Calculated properties

amorphous Ga-Zn oxide (Ga:Zn = 1:5), Zn atom (with a share of the trapped electrons; neighbours O at 2.01, 2.07 and 2.16 Å; nearest metal Zn at 2.44 Å; 1.72 Å from the defect) at an O vacancy (charge 0; the missing O was bonded to 4 Zn; nearest metals Zn at 1.5 Å, Zn at 1.7 Å, Zn at 2.4 Å, Zn at 2.9 Å and Zn at 3.0 Å) / r²SCAN (remark: not checked against measurements; a learned potential made the glass; includes a lasting rearrangement of the glass; with the core hole its sign may differ) / initial-state Zn 1s binding-energy shift (relative to its element's mean in the defect-free film) 0.38 eV / initial-state Zn 1s binding-energy shift (relative to the same atom without the defect) 0.71 eV
amorphous InGaZnO_x (In/Ga/Zn molar ratio 1/2/1), Zn atom (with a share of the trapped electrons; neighbours O at 1.95, 1.97 and 2.00 Å; nearest metal In at 2.64 Å; 5.17 Å from the defect) at interstitial H (charge -1; as a hydroxyl; nearest metals In at 2.6 Å, In at 2.6 Å, Ga at 2.7 Å, Ga at 2.8 Å and Ga at 3.0 Å) / r²SCAN (remark: not checked against measurements; a learned potential made the glass; metals trap two of the electrons, and in HSE06 such forms are almost never as stable as charge +1; includes a lasting rearrangement of the glass; without the cell's charged background, about 0.2 eV higher per unit of positive charge; with the core hole its sign may differ) / initial-state Zn 1s binding-energy shift (relative to its element's mean in the defect-free film) 0.67 eV / initial-state Zn 1s binding-energy shift (relative to the same atom without the defect) 0.64 eV
amorphous In-Zn-O with In:Zn = 1:2, Zn atom (bonded to 4 O; 3.11 Å from the defect) at interstitial H (charge -1; as a hydroxyl; nearest metals Zn at 2.2 Å, Zn at 2.4 Å, Zn at 2.5 Å, Zn at 2.5 Å and Zn at 2.6 Å) / r²SCAN (remark: not checked against measurements; a learned potential made the glass; it may ionize in a larger cell; metals trap two of the electrons, and in HSE06 such forms are almost never as stable as charge +1; includes a lasting rearrangement of the glass; without the cell's charged background, about 0.2 eV higher per unit of positive charge; with the core hole its sign may differ) / initial-state Zn 1s binding-energy shift (relative to its element's mean in the defect-free film) 0.18 eV / initial-state Zn 1s binding-energy shift (relative to the same atom without the defect) 0.10 eV
amorphous InGaZnO_x (In/Ga/Zn molar ratio 1/3/6), Zn atom (bonded to 4 O; 3.73 Å from the defect) (the higher in shift of 2 such) at an O vacancy (charge 0; the missing O was bonded to 1 In, 1 Ga and 2 Zn; nearest metals Zn at 1.6 Å, Zn at 1.7 Å, In at 2.2 Å, Ga at 2.4 Å and Zn at 2.8 Å) / r²SCAN (remark: not checked against measurements; a learned potential made the glass; with the core hole its sign may differ) / initial-state Zn 1s binding-energy shift (relative to its element's mean in the defect-free film) 0.23 eV / initial-state Zn 1s binding-energy shift (relative to the same atom without the defect) -0.02 eV
amorphous In-Zn-O with In:Zn = 1:3, Zn atom (with a share of the trapped electrons; neighbours O at 1.88, 1.91 and 1.94 Å; nearest metal Zn at 2.80 Å; 2.42 Å from the defect) at an O vacancy (charge 0; the missing O was bonded to 2 In and 2 Zn; nearest metals Zn at 1.8 Å, In at 2.2 Å, In at 2.2 Å, Zn at 2.4 Å and Zn at 3.1 Å) / r²SCAN (remark: not checked against measurements; a learned potential made the glass; it may ionize in a larger cell; with the core hole its sign may differ) / initial-state Zn 1s binding-energy shift (relative to its element's mean in the defect-free film) 0.93 eV / initial-state Zn 1s binding-energy shift (relative to the same atom without the defect) 0.68 eV
amorphous InGaZnO_x (In/Ga/Zn molar ratio 5/1/6), Zn atom (bonded to 4 O; 3.14 Å from the defect) at an O vacancy holding two H (charge +2; as one H on metal and a hydroxyl; the missing O was bonded to 1 In and 2 Zn; nearest metals Zn at 1.9 Å, Zn at 2.0 Å, In at 2.2 Å, Zn at 2.7 Å and Zn at 3.1 Å) / r²SCAN (remark: not checked against measurements; a learned potential made the glass; without the cell's charged background, about 0.2 eV higher per unit of positive charge; with the core hole its sign may differ) / initial-state Zn 1s binding-energy shift (relative to its element's mean in the defect-free film) 0.00 eV / initial-state Zn 1s binding-energy shift (relative to the same atom without the defect) 0.04 eV
a-InGaZnO₄ obtained at a quenching rate of 270 K ps⁻¹, Zn atom (bonded to 5 O; to 4 O without the defect; 2.99 Å from the defect) at an O vacancy with one H 4.0 Å away (charge +1; as H on metal; the missing O was bonded to 1 In and 2 Zn; the metals nearest to the vacant site are Zn at 1.8 Å, In at 2.2 Å, Zn at 2.3 Å, In at 2.8 Å and Ga at 3.1 Å) / r²SCAN (remark: not checked against measurements; a learned potential made the glass; includes a lasting rearrangement of the glass; without the cell's charged background, about 0.2 eV higher per unit of positive charge; with the core hole its sign may differ) / initial-state Zn 1s binding-energy shift (relative to its element's mean in the defect-free film) -0.25 eV / initial-state Zn 1s binding-energy shift (relative to the same atom without the defect) 0.03 eV
amorphous Ga-Zn-O with Ga:Zn = 1:2, Zn atom (bonded to 4 O; 3.38 Å from the defect) at an O vacancy holding two H (charge +2; as one H on metal and a hydroxyl; the missing O was bonded to 1 Ga and 3 Zn; nearest metals Ga at 1.7 Å, Zn at 2.1 Å, Zn at 2.3 Å, Zn at 2.9 Å and Ga at 3.4 Å) / r²SCAN (remark: not checked against measurements; a learned potential made the glass; without the cell's charged background, about 0.2 eV higher per unit of positive charge; with the core hole its sign may differ) / initial-state Zn 1s binding-energy shift (relative to its element's mean in the defect-free film) 0.19 eV / initial-state Zn 1s binding-energy shift (relative to the same atom without the defect) 0.10 eV
amorphous In-Zn-O with In:Zn = 1:5, Zn atom (bonded to 4 O; 3.78 Å from the defect) at an O vacancy (charge +2; the missing O was bonded to 1 In and 3 Zn; nearest metals Zn at 1.7 Å, Zn at 1.9 Å, Zn at 2.5 Å, In at 2.7 Å and Zn at 3.3 Å) / r²SCAN (remark: not checked against measurements; a learned potential made the glass; includes a lasting rearrangement of the glass; without the cell's charged background, about 0.2 eV higher per unit of positive charge; with the core hole its sign may differ) / initial-state Zn 1s binding-energy shift (relative to its element's mean in the defect-free film) 0.23 eV / initial-state Zn 1s binding-energy shift (relative to the same atom without the defect) 0.45 eV
amorphous InGaZnO_x (In/Ga/Zn molar ratio 1/1/4), Zn atom (bonded to 4 O; 3.83 Å from the defect) at an O vacancy holding one H (charge +1; as H on metal; the missing O was bonded to 2 In and 2 Zn; nearest metals In at 1.9 Å, Zn at 2.0 Å, Zn at 2.2 Å, In at 3.0 Å and Ga at 3.0 Å) / r²SCAN (remark: not checked against measurements; a learned potential made the glass; without the cell's charged background, about 0.2 eV higher per unit of positive charge; with the core hole its sign may differ) / initial-state Zn 1s binding-energy shift (relative to its element's mean in the defect-free film) -0.20 eV / initial-state Zn 1s binding-energy shift (relative to the same atom without the defect) -0.06 eV